Calculated properties

| Formula | Case | Method | Remark | Spacing between the facing atomic planes of layers 1 and 2 (from the bottom) [Å] | Spacing between the facing atomic planes of layers 2 and 3 (from the bottom) [Å] |
|---|---|---|---|---|---|
| AbA/CaC/AcA polytype of 3-layer WSe2 | anion positions in capital letters, lowest atomic plane first | LDA | not checked against measurements | 3.085 | 3.067 |